Simulation summary

crystal & symmetry & system & functional & remark & result \\
\hline
gaseous SiFClI & - & name: chlorofluoroiodosilyl radical & G0W0@ωB97X-D3(BJ)//ωB97X-D3(BJ) & not checked against measurements & IE of occupied level 7, numbered from the top with degenerate levels merged 13.4 eV; IE of occupied level 8, numbered from the top with degenerate levels merged 15.5 eV; IE of occupied level 9, numbered from the top with degenerate levels merged 15.9 eV; IE of occupied level 10, numbered from the top with degenerate levels merged 16.5 eV; IE of occupied level 11, numbered from the top with degenerate levels merged 16.6 eV; IE of occupied level 12, numbered from the top with degenerate levels merged 18.9 eV \\
amorphous oxide with a metal composition of In:Ga:Zn = 1:3:6 & - & O atom (bonded to 4 Zn; 2.51 Å from the defect) at interstitial H (charge +1; as a hydroxyl; nearest metals Ga at 2.2 Å, Zn at 2.3 Å, Zn at 2.3 Å, Zn at 2.7 Å and Zn at 2.8 Å) & LAK on r2SCAN geometries & such values missed their lab check; a learned potential made the glass; includes a lasting rearrangement of the glass & ¹⁷O quadrupole coupling constant (C_Q) 1.42 MHz \\
amorphous oxide of Ga and Zn in the atomic ratio 5:1 & - & O atom (bonded to 3 Ga; 3.30 Å from the defect) at an O vacancy holding two H (charge +2; as one H on metal and a hydroxyl; the missing O was bonded to 3 Ga; nearest metals Ga at 1.8 Å, Ga at 1.8 Å, Ga at 2.5 Å, Ga at 3.3 Å and Ga at 3.4 Å) & r2SCAN & such values missed their lab check; a learned potential made the glass & ¹⁷O quadrupole coupling constant (C_Q) 6.48 MHz; ηQ 0.22 \\
MoSi2 & I4/mmm & cleavage through a sheet of Ge on Si sites in the (001) plane, C11b structure, 2.44 Ge per nm² or 1 per 4 primitive cells of the plane, neutral cell, cut between atomic planes 1.33 Å apart, with Si outermost on both sides & r2SCAN & not checked against measurements & rigid ΔW_sep per Ge atom (doped minus pure crystal) -0.77 eV; maximum traction under rigid separation 33.6 GPa; relative shift of the maximum traction from the pure-crystal value -5.0 % \\
GaF3(01-12) slab with one more GaF3 unit & - & ligand transfer F* + SiCl2(CH3)2 → Cl* + SiFCl(CH3)2, which hands Cl to the added Ga atom (originally bonded to 6 F), 2.01 nm² surface cell & RPBE//r2SCAN+rVV10 & not checked against measurements; includes a rearrangement after desorption; the product has a lower form & desorption energy of the gaseous reaction product -1.20 eV \\
amorphous In-Ga-Zn oxide (In:Ga:Zn = 3:1:1) & - & O atom (bonded to 2 In and 1 Zn; 3.51 Å from the defect) at an O vacancy (charge 0; the missing O was bonded to 4 In; nearest metals In at 1.8 Å, In at 1.9 Å, In at 2.3 Å, In at 2.8 Å and Zn at 3.8 Å) & LAK on r2SCAN geometries & such values missed their lab check; a learned potential made the glass; the structure isn't a minimum in HSE06; includes a lasting rearrangement of the glass & ¹⁷O quadrupole coupling constant (C_Q) 5.39 MHz \\
RuO2/o-HfO2/RuO2 stack in short circuit ((001)-oriented Pca2_1 film, O-terminated (100) electrodes) & - & 8 cation planes thick, rutile RuO2 strained to fit the film, abrupt single-domain model, polarization counted from cubic fluorite, polarized from bottom to top, with one O moved from the film's outermost layer into the electrode at the top interface, one per 79 Å², neutral cell & spin-polarized r2SCAN+rVV10 on geometries relaxed without spin & the same calculation in r2SCAN+rVV10 missed its lab check; an electrode reconstructed; an energy is sensitive to spin & energy with that O displaced into the electrode, relative to leaving it in place 5.82 eV \\
gaseous BCl(OH2) & - & name: aquachloroboron & G0W0@ωB97X-D3(BJ)//ωB97X-D3(BJ) & not checked against measurements & IE of occupied level 7, numbered from the top with degenerate levels merged 27.6 eV; IE of occupied level 8, numbered from the top with degenerate levels merged 31.5 eV \\
rearranged form of bare β-Ga2O3(010), then modified (O replaced by 2 F: 0.7 per nm²) & - & recoil ejection of GaF from the surface, GaF (bridging ligands included) given a 16.23 eV kick normal to and out of the surface, 3 Ga-O and 1 F-Ga bonds to the surface, Ga lying 0.53 Å below the top atom, 1.37 nm² lateral cell, 0 K, one MD run & r2SCAN molecular dynamics & - & mag. moment on the GaF (atomic spheres, 9.01 fs) 0.00 Bohr magnetons; mag. moment on the GaF (atomic spheres, 19.04 fs) 0.00 Bohr magnetons; mag. moment on the GaF (atomic spheres, 29.08 fs) 0.17 Bohr magnetons; mag. moment on the GaF (atomic spheres, 41.99 fs) 0.34 Bohr magnetons; mag. moment on the GaF (atomic spheres, 55.82 fs) 0.42 Bohr magnetons; mag. moment on the GaF (atomic spheres, 71.67 fs) 0.36 Bohr magnetons \\
amorphous oxide of In and Ga in the atomic ratio 3:1 & - & O atom (bonded to 2 In and 1 Ga; 2.50 Å from the defect) at an O vacancy (charge +2; the missing O was bonded to 4 In; nearest metals In at 2.5 Å, In at 2.6 Å, In at 2.7 Å, In at 2.8 Å and Ga at 2.9 Å) & LAK on r2SCAN geometries & such values missed their lab check; a learned potential made the glass & ¹⁷O quadrupole coupling constant (C_Q) 3.32 MHz \\
B on Si's site with added H near the interface of pseudomorphic Si0.75Ge0.25 on Si(001) & - & depth in Si = 7.5 Å, relative to interface 1 & HSE06 & one site in one model; one charge is only metastable; the passivant doesn't stay bonded at the defect; this method missed its lab check & thermodynamic charge-state transition energy (0/-1) from the valence band top of Si0.75Ge0.25 1.67 eV; thermodynamic charge-state transition energy (0/-2) from the valence band top of Si0.75Ge0.25 1.06 eV \\
Cl at the (21-31) twin interface of hcp Ru & - & 0.93 nm² per solute atom & r2SCAN & only its sign was checked against measurements; the host has moments that may be an artifact & solute-induced change in the work of separation per solute atom in the Rice-Wang model, solute staying where cleavage leaves it (negative = embrittling) -3.73 eV; solute-induced change in work of separation, without solute migration to a more stable surface site -0.64 J m-2 \\
amorphous Si2N2O with 1.7 NH2, 3.4 OH and 3.4 NH per nm² & - & etch step (*NH)2(*O)SiF + HF(g) → (*NH)(*O)SiF2 + *NH2 (HF breaking the Si-N back bond, with a neighbouring group of the surface as the proton's relay), at a site where one Si atom starts bonded to F at 1.59, O at 1.64, N at 1.69, N at 1.71 Å, 1.18 nm² cell & RPBE//r2SCAN+rVV10 & not checked against measurements; one patch of a glass that a learned potential made; one site of one small amorphous model; the surface is metastable, as it has a lower form & adsorption energy before reaction (negative if bound) -0.55 eV \\
single Co adatom on uncoated TaC(100) & - & - & transition-state theory on rev-vdW-DF2 with r2SCAN+rVV10's prefactor & the same calculation in r2SCAN+rVV10 missed its lab check on barriers; functionals disagree on its spin & rate constant k_hop(25 °C) per path, easiest direction 2e+10 s⁻¹; rate constant k_hop(100 °C) per path, easiest direction 4.3e+10 s⁻¹ \\
the transition state of the gas-phase insertion Pt(MeCp)(CH3)3 + SiF2 → Pt(SiF2CH3)(MeCp)(CH3)2 & - & singlet path & ωB97X-D3(BJ) & - & imaginary-mode wavenumber (magnitude) 223 cm^-1; overall charge on the first reactant's atoms by Hirshfeld (stockholder) partitioning 0.15 e \\
Y-substituted wurtzite Al0.67Sc0.33N (16.7% cation-site substitution) & - & (0001) film, +2% epitaxial strain, one Al24Sc16Y8N48 SQS supercell & r2SCAN+rVV10 & - & mean bond length of yttrium atoms 2.260 Å \\